First-principles data

RbScCl4 in Pbcn, No. 60
functional: r2SCAN+rVV10
theoretical least direct gap: 4.46 eV

Na2SrOsO6 in P21/c, No. 14
functional: r2SCAN meta-GGA
mean electron effective mass: 0.87 m_e

CsNa4Hg3F12 in Im-3, No. 204
functional: r2SCAN meta-GGA
field gradient's asymmetry (F): 0.01

Sr2PtP2 in C2/m
functional: r2SCAN meta-GGA
formation energy: -1.21 eV/atom

La6CoRuIn2 in Fm-3m
functional: r2SCAN meta-GGA
nearest neighbours (La–Co): 2.65 Å
nearest neighbours (La–Ru): 2.72 Å
nearest neighbours (La–In): 3.80 Å

BaAuSn2 in Cmcm, No. 63
functional: r2SCAN meta-GGA
bulk modulus: 52 GPa

ZrNiPt in Cmcm
functional: r2SCAN meta-GGA
theoretical band gap: 0.00 eV

Rb3CeV2O8 in P-3m1, No. 164
functional: r2SCAN+U
distance to the next valence band of its spin: 2.89 eV
distance to the valence top of the other spin: 2.90 eV

Sr2ErPaS6 in P21/c, No. 14
functional: r2SCAN+rVV10
electron mass (along a): 41 m_e

K3Gd(C2O4)3·3H2O in P-1, No. 2
functional: HSE06 hybrid DFT
theoretical least direct gap: 4.94 eV

IrF3 in Fd-3m, No. 227
functional: r2SCAN meta-GGA
shear modulus: 24.7 GPa
Young's modulus: 61.2 GPa
Poisson ratio: 0.24
density: 6.05 g/cm³
hydrostatic bulk modulus: 39.0 GPa
universal anisotropy index: 0.07

Fe6Si in R-3m, No. 166
functional: r2SCAN meta-GGA
volume: 11.5 Å³/atom

C3H4LiN7O in P-1
functional: r2SCAN+rVV10 shifted to the HSE06 gap
refractive index at long wavelengths: 1.72
electronic permittivity: 2.95
refractive index at 589 nm: 1.75
birefringence at long wavelengths: 0.408
birefringence at 589 nm: 0.440
Abbe number: 35

Bi14Mo5O36 in C2, No. 5
functional: r2SCAN meta-GGA
elastic constant (C11): 131 GPa
elastic constant (C12): 37.7 GPa
elastic constant (C13): 55.9 GPa
elastic constant (C22): 120 GPa
elastic constant (C23): 53.5 GPa
elastic constant (C33): 116 GPa

Mg8PtBi2 in C2/m
functional: r2SCAN meta-GGA
states at the Fermi level per eV per atom of its element (Pt 5d): 0.086
states at the Fermi level per eV per atom of its element (Bi 6s): 0.010
states at the Fermi level per eV per atom of its element (Bi 6p): 0.32

C5H8LiNO4 in P1, No. 1
functional: r2SCAN+rVV10
electrons per atom (filled shells, H 1s): 0.6
band centre from the valence band top (filled shells, H 1s): -5.20 eV

BaSrAg2Se2F2 in P4mm, No. 99
functional: r2SCAN meta-GGA
electrons per atom (filled shells, Ag 4d): 9.9
band centre from the valence band top (filled shells, Ag 4d): -3.57 eV
electrons per atom (filled shells, Ba 5p): 6.0
band centre from the valence band top (filled shells, Ba 5p): -12.42 eV
electrons per atom (filled shells, Se 4p): 5.1
band centre from the valence band top (filled shells, Se 4p): -2.18 eV

Ni2AsS2 in P63/mmc, No. 194
functional: r2SCAN+rVV10
field gradient Vzz (Ni): 0.45 ×10²¹ V/m²
field gradient's asymmetry (Ni): 0.00
quadrupole coupling size (Ni): 1.78 MHz
highest NQR line (Ni): 0.888 MHz
field gradient Vzz (As): 11.5 ×10²¹ V/m²
field gradient's asymmetry (As): 0.00

Cs2NaSbS4 in Fddd, No. 70
functional: r2SCAN+rVV10
band centre from the valence band top (filled shells, S 3p): -1.21 eV

C9H18Cl2N6OS in P-1, No. 2
functional: r2SCAN with spin–orbit coupling
r2SCAN gap with the coupling: 2.61 eV

Sc3IrPd2Sn3 in P-62m, No. 189
functional: r2SCAN meta-GGA
field gradient Vzz (Sc): 0.87 ×10²¹ V/m²
field gradient's asymmetry (Sc): 0.65
quadrupole coupling size (Sc): 4.63 MHz
highest NQR line (Sc): 0.948 MHz
field gradient Vzz (Pd): 13.1 ×10²¹ V/m²
field gradient's asymmetry (Pd): 0.00

Li4P2O7 in P21/c, No. 14
functional: r2SCAN meta-GGA
formation energy: -2.54 eV/atom

Nb5Au2 in I4/mmm
functional: r2SCAN meta-GGA
permittivity at 633 nm (ε1): 0.06
permittivity at 633 nm (ε2): 26

Sr3Pd7B2 in R-3m, No. 166
functional: r2SCAN meta-GGA
resistivity times mean free path along worst axis: 48.2 ×10⁻¹⁶ Ω m²

Mg30NiMnO32 in P4/mmm, No. 123
functional: r2SCAN+U
other spins edge below the valence band top: 1.37 eV
other spins edge above the conduction band bottom: 0.68 eV

PuPt2Si2 in P4/nmm, No. 129
functional: r2SCAN meta-GGA
states at the Fermi level per eV per atom of its element (Pu 6d): 0.47
states at the Fermi level per eV per atom of its element (Pu 5f): 2.19
states at the Fermi level per eV per atom of its element (Pt 5d): 0.29
states at the Fermi level per eV per atom of its element (Si 3p): 0.27

La7Al in Fm-3m, No. 225
functional: r2SCAN meta-GGA
nearest neighbours (La–Al): 3.61 Å
nearest neighbours (La–La): 3.61 Å

Zr5Ir3 in P63/mcm, No. 193
functional: r2SCAN meta-GGA
resistivity times mean free path along worst axis: 29.9 ×10⁻¹⁶ Ω m²

Ca2Cu2SbP in P-6m2, No. 187
functional: r2SCAN meta-GGA
quadrupole coupling size (Sb): 58.3 MHz
highest NQR line (Sb): 17.5 MHz
field gradient Vzz (P): -3.85 ×10²¹ V/m²
field gradient's asymmetry (P): 0.00

FeNi6Zn2 in P-62m, No. 189
functional: r2SCAN meta-GGA
colour CIELAB (L*): 83
colour CIELAB (a*): 0.00
colour CIELAB (b*): 2
colour CIELAB (C*): 2

HgTeI in C2/m
functional: r2SCAN+rVV10
formation energy: -0.23 eV/atom

V3Cr3Ga2 in R32, No. 155
functional: r2SCAN meta-GGA
quadrupole coupling size (Cr): 4.74 MHz
highest NQR line (Cr): 2.56 MHz
field gradient Vzz (Ga): 1.40 ×10²¹ V/m²
field gradient's asymmetry (Ga): 0.00
quadrupole coupling size (Ga): 5.79 MHz
highest NQR line (Ga): 2.89 MHz